[PBE] monoclinic LiYO2, -2.4% biaxial strain in the (001) plane: d_max from Li to its first coordination shell = 1.950 Å, out-of-plane strain normal to (001) = 2.238 %
[PBEsol] LiCaN [Pnma], +2% biaxial strain in the (001) plane: d_max from Li to its first coordination shell = 2.173 Å, out-of-plane strain normal to (001) = -1.416 %
[PBE] K4Li2AsP [Amm2], -3% biaxial strain in the (001) plane: d_max from Li to its first coordination shell = 2.487 Å, out-of-plane strain normal to (001) = 2.057 %
[r2SCAN] Na3LiZn2S4 [Imm2], +2.4% uniaxial strain along [100]: d_max from Li to its first coordination shell = 2.357 Å
[r2SCAN] Li7Pb2 [Cmmm], +1.5% uniaxial strain along [100]: d_max from Li to its first coordination shell = 3.543 Å
[PBEsol] Li2NiTiS4 [P2/m], +2% uniaxial strain along [001]: d_max from Li to its first coordination shell = 2.962 Å, mean strain normal to the load axis = -0.439 %
[PBE] Li2TaNbO6 [Amm2], +4.5% biaxial strain in the (100) plane: d_max from Li to its first coordination shell = 2.201 Å, out-of-plane strain normal to (100) = -1.974 %
[PBE] Li3Ag3Sn2 [Pmm2], -4.5% biaxial strain in the (001) plane: d_max from Li to its first coordination shell = 3.106 Å, out-of-plane strain normal to (001) = 4.771 %
[r2SCAN] NaLiMg2F6 [Amm2], +2% biaxial strain in the (100) plane: d_max from Li to its first coordination shell = 1.976 Å
[PBEsol] Li4H4SeSO10 [P1], -0.5% uniaxial strain along [100]: d_max from Li to its first coordination shell = 1.990 Å, mean strain normal to the load axis = 0.086 %
[PBEsol] ordered Rb0.5Li0.5F [C2/c], +1.6% uniaxial strain along [100]: d_max from Li to its first coordination shell = 1.879 Å, mean strain normal to the load axis = -0.414 %
[PBEsol] LiCo3O6 [C2/m], +1% biaxial strain in the (001) plane: d_max from Li to its first coordination shell = 2.180 Å, out-of-plane strain normal to (001) = -0.732 %
[PBE] Li2ScTaS4 [P2/m], -1.5% uniaxial strain along [010]: d_max from Li to its first coordination shell = 2.649 Å, mean strain normal to the load axis = 0.313 %
[PBE] LiZrNbAg [Pmm2]: d_max from Li to its first coordination shell = 3.240 Å
[PBE] RbLiTa2O6 [Amm2], -2% biaxial strain in the (001) plane: d_max from Li to its first coordination shell = 1.927 Å, out-of-plane strain normal to (001) = 1.754 %
[PBEsol] Cs2LiVO4 [Cmc21], -1% biaxial strain in the (001) plane: d_max from Li to its first coordination shell = 2.048 Å, out-of-plane strain normal to (001) = 0.563 %
[PBE] LiTaO3 [C2/c], -3% biaxial strain in the (100) plane: d_max from Li to its first coordination shell = 2.142 Å, out-of-plane strain normal to (100) = 2.079 %
[PBEsol] Li7Mn4CoO12 [C2], +2% biaxial strain in the (001) plane (remark: not the ground state; doubtful): d_max from Li to its first coordination shell = 2.251 Å
[PBEsol] wurtz-stannite Li2CdSnS4: d_max from Li to its first coordination shell = 2.433 Å
[PBEsol] Ag3LiS2 [Ibam], -1.5% uniaxial strain along [100]: d_max from Li to its first coordination shell = 2.418 Å